## amorphous Si3N4 with 4.3 NH2 and 4.3 NH per nm², tetrakis(dimethylamido)zirconium adsorbed, 1.16 nm² cell, gas at 10 Pa
transition-state theory on optB88-vdW//r2SCAN+rVV10 results
remark: not checked against measurements; one patch of a glass that a learned potential made; the slab has a lower form
log₁₀ of the equilibrium fractional surface coverage of the undissociated molecule at 250 °C, reactions excluded: -4.9

## amorphous SiO2 with 4.1 OH per nm², tricarbonyl(1,3-cyclohexadiene)ruthenium adsorbed, 1.45 nm² cell, gas at 10 Pa
transition-state theory on optB88-vdW//r2SCAN+rVV10 results
remark: not checked against measurements; one patch of a glass that a learned potential made; the slab has a lower form
log₁₀ of the equilibrium fractional surface coverage of the undissociated molecule at 250 °C, reactions excluded: -4.7